Calculated properties

Calculations on LaI₅ in P2₁/m with r2SCAN+rVV10 yield an atomic volume of 40.6 Å3/atom.